Computed values

Calculations on the (131) surface of BeAl2Te4 [Amm2] with r²SCAN+rVV10 yield a surface energy of 0.37 J m-2.
Calculations on BaZnF$_4$ [Cmc2$_1$, no. 36] with r²SCAN yield a net magnetic moment μ of 0.00 μB per atom.
With HSE, we obtain for MnGe7O16 [Cmmm] a bandgap calculated with spin–orbit coupling (SOC) of 3.17 eV, a volumetric mass density of 6.12 g/cm³ and an energy relative to the most stable decomposition products of 0 meV per atom.
Calculations on the (010) surface of LaMgSb2 [Pbcm] with r²SCAN+rVV10 yield a surface energy of 0.73 J m-2.